SCAN run on Ba2Ca2Sb2O [I4/mmm] finished: theoretical smallest direct gap = 0.717 eV
HSE run on Mg4TaNbN6 [C2] finished: theoretical smallest direct gap = 2.375 eV
r2SCAN+D3(BJ) run on CdTa2O6 [C2/m] finished: theoretical smallest direct gap = 4.340 eV
GGA-PBEsol run on SrZrO2Se [P4mm] finished: theoretical smallest direct gap = 2.720 eV
mBJ run on Mg4SSe3 [Pm-3m], -1.6% uniaxial deformation along [110] finished: theoretical smallest direct gap = 2.846 eV
r2SCAN+SOC run on Sn5SSe2Te2 [R3m], using the Pb5SSe2Te2 cell parameters finished: theoretical smallest direct gap = 0.375 eV
HSE run on delafossite copper(I) aluminate [R-3m], +0.8% uniaxial deformation along [11-20] finished: theoretical smallest direct gap = 4.007 eV
HSE run on RbCdP [P63/mmc], using the KCdP cell parameters finished: theoretical smallest direct gap = 1.178 eV